Simulation summary

1. Sr4PbSe5 (strontium lead selenide) (I4/m, no. 87), (1 0 0) slab, 4.9-Å-thick slab: PBEsol ionization energy 4.22 eV
2. LaPt4Ni (P-31m), Ga substituting for Pt (6-fold site), 1 in 24: SOGGA11 (remark: doubtful: it includes the strain energy of another functional's geometry) substitution energy -0.84 eV
3. arsenic(III) oxide (P21, no. 4), ultrathin sheet, 1L: HSE06+D3 theoretical smallest direct gap 5.226 eV; vs measured: bulk As2O3 (monoclinic, P21/c): band gap = 4.0 eV
4. Ca2TiIr3 intermetallic (P63/mmc, no. 194), neutral Ca_Ir center, 36-atom supercell, referenced to the pure elements: r2SCAN defect formation energy 2.79 eV
5. FO4Rb3 (I4/mmm, no. 139), (1 0 0) slab, 10.1-Å-thick slab: r2SCAN mean distance to the nearest neighbour 2.016 Å, distance between the film's outermost nuclei 8.158 Å, shortest distance between two atoms 1.306 Å
6. Ca5Pd2 intermetallic (C2/c, no. 15): PBEsol volume 28.8 Å³/atom
7. Au5Cu (P-62m), neutral O interstitial, 36-atom cell: r2SCAN+rVV10 (remark: doubtful) density of states within about 0.4 eV of the Fermi level 0.321 states/eV per atom
8. FeNiSe4 (iron nickel selenide) (C2/m, no. 12), ultrathin sheet, 2-layer slab: rVV10 theoretical band gap 0.00 eV
9. fergusonite gadolinium tantalate (C2/c, no. 15), Sc_Gd center, 1/4 substitution: PBEsol+SOC (remark: doubtful) net spin moment of the cell 20.86 μB, largest spin moment on one atom 6.740 μB, largest orbital moment on one atom, in size 0.015 μB
10. TiIr4Zn2Ga (P4/mmm), neutral Ti vacancy, 32-atom cell: PBEsol+DMFT largest lasting moment of a d shell in the paramagnet 0.029 μB, largest instantaneous moment of a d shell 1.524 μB
11. Ni2Au3CuSn6 (P-31m): SevenNet-0 (machine-learned potential) (remark: without LO-TO splitting) top optical phonon 203 cm-1
12. InGaS2 (P21/m), (100) surface, 12.7 Å film: r2SCAN surface energy 0.11 J/m2
13. IrNi2Pt2Ru3Si8 (Cm, no. 8): PBEsol energy of formation -0.59 eV/atom
14. Mo3ZrS6Te2 (Imm2): r2SCAN density of states within about 0.4 eV of the Fermi level 0.409 states/eV per atom
15. HfNbAg intermetallic, thin film exposing the (100) face, approx. thickness 8 Å, Cu instead of the outermost Ag: HSE06 work function 3.63 eV
16. TaRu6Al5 intermetallic (Cmmm, no. 65), neutral v_Ru center (next to 6 Al, 6 Ru and 2 Ta), 36-atom supercell, referenced to the pure elements: HSE06 (remark: doubtful: it includes the strain energy of another functional's geometry) defect formation energy 2.36 eV
17. La2NiN2 (lanthanum nickel nitride) (I4/mmm, no. 139), neutral v_Ni center, 25-atom supercell, referenced to the pure elements: r2SCAN+rVV10 defect formation energy 1.41 eV
18. CuAl11 (C2/m), (100) surface, 21.7 Å film: PBEsol surface energy 0.88 J/m2
19. C25Mo13SiTi13 (R3, no. 146): HSE06 density of states within about 0.4 eV of the Fermi level 0.063 states/eV per atom
20. Nb6WIr intermetallic (Amm2, no. 38), Ti_Nb center (site 1 of 4), 1/24 substitution: r2SCAN lattice constant a 4.570 Å, lattice constant b 6.491 Å, lattice constant c 9.184 Å, mean distance from the doped site to its 8 nearest neighbours 2.820 Å, change in volume per atom -0.227 %
21. RhIn4 (P4/mmm), (001) surface, 6.0 Å film: r2SCAN density of states within about 0.2 eV of the Fermi level 0.887 states/eV per atom
22. LiNbO3-type nickel(II) titanate, N_O center, 1/24 substitution: DD-r2SCANH (remark: not the ground state; doubtful) theoretical widest gap near the Fermi level 1.446 eV
23. Y3PdIn2Al3 intermetallic (P-62m, no. 189): HISS theoretical band gap 0.00 eV
24. TiNb3C3 (titanium niobium carbide) (R3m, no. 160), (11-20) slab, 6.2-Å-thick slab: r2SCAN mean distance to the nearest neighbour 2.054 Å, distance between the film's outermost nuclei 4.669 Å, shortest distance between two atoms 1.965 Å
25. Ag2TeSe4 (Pbam), P substituting for Se (2-fold site), 1 in 16: PBEsol substitution energy 0.01 eV
26. MoAl intermetallic (P4/nmm, no. 129): WC density of states within about 0.2 eV of the Fermi level 0.476 states/eV per atom, mean Fermi velocity 4.277 10⁵ m/s
27. silica (I-42d, no. 122), Pb_Si center, 1/16 substitution: HSE06 theoretical widest gap near the Fermi level 4.678 eV, theoretical gap between filled and empty levels 4.678 eV; vs measured: undoped SiO2 (α-quartz, P3121): band gap = 8.9 eV
28. ScPo (P63/mmc), (11-20) surface, 4.0 Å film: r2SCAN+D3(BJ) work function 3.71 eV
29. Hf3VN4 (hafnium vanadium nitride) (R-3m, no. 166), Nb_Hf center (site 1 of 3), 5.56% Nb-doped: r2SCAN density of states within about 0.4 eV of the Fermi level 0.397 states/eV per atom
30. WAl3 intermetallic (C2/m, no. 12), Zr_W center (11-fold site), 6.25% Zr-doped: PBEsol density of states within about 0.4 eV of the Fermi level 0.257 states/eV per atom
31. ordered In0.5Ga0.375Al0.125Se (P-42m, no. 111), Cd_In center, 1/8 substitution: HSE06 density of states within about 0.4 eV of the Fermi level 0.089 states/eV per atom
32. SSe2Y2 (Immm, no. 71): PET-OMat-S (machine-learned potential) (remark: without LO-TO splitting) top optical phonon 255 cm-1